{"compound": "clean SrO-terminated tetragonal SrTiO3(001) surface after substitution of 2.5 O nm⁻² by 2 F each", "system": "reaction O(surface) + F2(g) → 2 F(surface) + 1/2 O2(g), simulation cell with a 1.21 nm² cross-section parallel to the surface", "method": "r2SCAN+rVV10", "remark": "not checked against measurements", "avg. reaction energy, zero to current coverage [eV]": -5.78}
{"compound": "fluorinated anatase TiO2(101), with 5.2 terminal F and 5.2 bridging F per nm², after adsorbing 3.4 HF per nm²", "system": "reaction HF(g) → HF(surface, split or whole), simulation cell with a 1.16 nm² cross-section parallel to the surface", "method": "RPBE//r2SCAN+rVV10", "remark": "not checked against measurements; a rebuilt layer, which a real surface needn't reach", "avg. reaction energy, zero to current coverage [eV]": -0.50, "mean ΔE_rxn from 1.7 nm⁻² up to this coverage [eV]": -0.58}
{"compound": "O-covered Nb(110) at a coverage of 4.3 O atoms/nm², starting from the clean surface", "system": "reaction H2O(g) → O(surface) + H2(g), simulation cell with a 0.92 nm² cross-section parallel to the surface", "method": "rev-vdW-DF2//r2SCAN+rVV10", "remark": "r2SCAN+rVV10 missed its lab check", "avg. reaction energy, zero to current coverage [eV]": -2.55}
{"compound": "hydroxylated monoclinic ZrO2(001), with 7.5 bridging OH per nm², after adsorbing 3.7 HF per nm²", "system": "reaction HF(g) → HF(surface, split or whole), 1.07 nm² cell", "method": "RPBE//r2SCAN+rVV10", "remark": "not checked against measurements", "avg. reaction energy, zero to current coverage [eV]": -0.80, "mean ΔE_rxn from 1.9 nm⁻² up to this coverage [eV]": -0.76}
{"compound": "initially bare GaAs(110), after adsorbing 11.8 Br per nm²", "system": "reaction Br(g) → Br(surface), 1.35 nm² cell", "method": "r2SCAN+rVV10", "remark": "this method missed its lab check on metals; a rebuilt layer, which a real surface needn't reach", "avg. reaction energy, zero to current coverage [eV]": -2.56}
{"compound": "Ge(100)-(2×1):H (one H on each dimer atom) with 4.7 H per nm² replaced by F", "system": "reaction H(surface) + 1/2 F2(g) → F(surface) + 1/2 H2(g), simulation cell with a 1.28 nm² cross-section parallel to the surface", "method": "r2SCAN+rVV10", "remark": "this method missed its lab check on metals", "avg. reaction energy, zero to current coverage [eV]": -3.13}
{"compound": "initially clean GaN(10-10) after adsorption of 8.1 F atoms per nm²", "system": "reaction HF(g) → F(surface) + 1/2 H2(g), simulation cell with a 0.99 nm² cross-section parallel to the surface", "method": "rev-vdW-DF2//r2SCAN+rVV10", "remark": "not checked against measurements; a rebuilt layer, which a real surface needn't reach", "avg. reaction energy, zero to current coverage [eV]": -0.65}
{"compound": "Si(100)-(2×1), with one Br on each dimer atom, after replacing 6.8 Br per nm² by F", "system": "reaction Br(surface) + 1/2 F2(g) → F(surface) + 1/2 Br2(g), 1.18 nm² cell", "method": "rev-vdW-DF2//r2SCAN+rVV10", "remark": "r2SCAN+rVV10 missed its lab check on metals", "avg. reaction energy, zero to current coverage [eV]": -2.35}
{"compound": "I/CoSi2(111) (Si-Co-Si trilayer termination) at 3.6 I nm⁻², from the clean surface", "system": "reaction 1/2 I2(g) → I(surface), simulation cell with a 1.10 nm² cross-section parallel to the surface", "method": "RPBE//r2SCAN+rVV10", "remark": "not checked against measurements", "avg. reaction energy, zero to current coverage [eV]": -0.96, "mean ΔE_rxn from 0.9 nm⁻² up to this coverage [eV]": -0.95}
{"compound": "bare TaN(100) in the cubic structure following oxygen adsorption, 5.2 × 10¹⁴ cm⁻² O added", "system": "reaction 1/2 O2(g) → O(surface), simulation cell with a 0.77 nm² cross-section parallel to the surface", "method": "r2SCAN+rVV10", "remark": "not checked against measurements; a rebuilt layer, which a real surface needn't reach; the starting surface has a lower form", "avg. reaction energy, zero to current coverage [eV]": -4.38, "mean ΔE_rxn from 2.6 nm⁻² up to this coverage [eV]": -4.72}
{"compound": "O-covered Ta(110) at a coverage of 19.6 O atoms/nm², starting from the clean surface", "system": "reaction H2O(g) → O(surface) + H2(g), simulation cell with a 0.92 nm² cross-section parallel to the surface", "method": "RPBE//r2SCAN+rVV10", "remark": "r2SCAN+rVV10 missed its lab check; a rebuilt layer, which a real surface needn't reach", "avg. reaction energy, zero to current coverage [eV]": -1.64}
{"compound": "Br-covered Rh(111) at a coverage of 4.0 Br atoms/nm², starting from the clean surface", "system": "reaction HBr(g) → Br(surface) + 1/2 H2(g), simulation cell with a 0.75 nm² cross-section parallel to the surface", "method": "RPBE//r2SCAN+rVV10", "remark": "r2SCAN+rVV10 missed its lab check; r2SCAN+rVV10's magnetism here may be an artefact", "avg. reaction energy, zero to current coverage [eV]": -1.07}
{"compound": "AlN(0001) carrying 0.75 F per outermost Al atom, with 4.0 N/nm² each replaced by 3 F", "system": "reaction N(surface) + 3 HF(g) → 3 F(surface) + NH3(g), simulation cell with a 1.00 nm² cross-section parallel to the surface", "method": "r2SCAN+rVV10", "remark": "not checked against measurements; a rebuilt layer, which a real surface needn't reach; the polar slab has an unscreened field", "avg. reaction energy, zero to current coverage [eV]": -4.71, "mean ΔE_rxn from 3.0 nm⁻² up to this coverage [eV]": -4.35}
{"compound": "initially bare ZrN(100), after adsorbing 4.8 F per nm²", "system": "reaction 1/2 F2(g) → F(surface), 0.84 nm² cell", "method": "r2SCAN+rVV10", "remark": "not checked against measurements", "avg. reaction energy, zero to current coverage [eV]": -5.16, "mean ΔE_rxn from 2.4 nm⁻² up to this coverage [eV]": -5.08}
{"compound": "HCl/hexagonal La2O3(0001) at 1.7 HCl nm⁻², from the clean surface", "system": "reaction HCl(g) → HCl(surface, split or whole), simulation cell with a 1.20 nm² cross-section parallel to the surface", "method": "HSE06//r2SCAN+rVV10", "remark": "not checked against measurements", "avg. reaction energy, zero to current coverage [eV]": -1.93, "mean ΔE_rxn from 0.8 nm⁻² up to this coverage [eV]": -2.05}
{"compound": "initially clean In0.5Ga0.5As(110) after adsorption of 4.1 Cl atoms per nm²", "system": "reaction HCl(g) → Cl(surface) + 1/2 H2(g), simulation cell with a 1.46 nm² cross-section parallel to the surface", "method": "rev-vdW-DF2//r2SCAN+rVV10", "remark": "r2SCAN+rVV10 missed its lab check on metals; a rebuilt layer, which a real surface needn't reach; the alloy is an ordered stand-in", "avg. reaction energy, zero to current coverage [eV]": -0.87}